First-principles data

formula  case  method  remark  lg(r_net / s⁻¹) per site, competing pathways excluded, T = 150 °C  lg(r_net / s⁻¹) per site, competing pathways excluded, T = 250 °C  lg(r_net / s⁻¹) per site, competing pathways excluded, T = 350 °C
bare W(110)  reaction Hf(NMe2)4 → Hf(NMe2)3* + NMe2* (Hf(NMe2)4 = tetrakis(dimethylamido)hafnium) at a full inhibitor layer of diethyl sulfide (bound by Et2S → C2H5S* + C2H5*; 2.7 per nm²), 1.48 nm² cell, gas at 10 Pa  transition-state theory on rev-vdW-DF2//r2SCAN+rVV10  not checked against measurements; the inhibitors move aside, over an unknown barrier; the product can fall back, so it assumes a further step that takes 1 s; with estimated vibrations  -34.6  -31.7  -29.8